Formula, Case, Method, Remark, ¹⁷O quadrupole coupling C_Q (eQV_zz/h) [MHz], η_Q
underdense amorphous InGaZnO4 of density 4.75 g/cm³, "O atom (neighbours Ga at 1.86 Å (which has 4 O), Zn at 1.99 Å (4 O), In at 2.13 Å (5 O); 1.7 Å from the defect) at an O vacancy (charge +2; the missing O was bonded to 1 In, 1 Ga and 1 Zn; nearest metals Zn at 2.0 Å, In at 2.3 Å, Ga at 2.9 Å, Zn at 3.2 Å and Ga at 3.3 Å)", DFT (r2SCAN), such values missed their lab check; a learned potential made the glass, 5.65, 0.49